DFT results

monoclinic chromium iron aluminum antimonide CrFeAlSb in #4, ε_[001] = +1%, uniaxial; PBE; volume 15 Å³ per atom
monoclinic ordered Ge0.4Si0.6 in #8, at a pressure of 3 GPa; PBE; lattice constant a 12.93 Å; lattice constant b 3.906 Å; lattice constant c 9.555 Å; density 3.631 g/cm³; mean distance to the nearest neighbour 2.366 Å; shortest distance from Si to its first shell of neighbours 2.338 Å
Li12Mn4SO11 in Amm2; PBEsol (remark: not the ground state); formation energy -1.8 eV per atom
In4Ga2PAs5 in P3m1; PBEsol; computed band gap 0.0 eV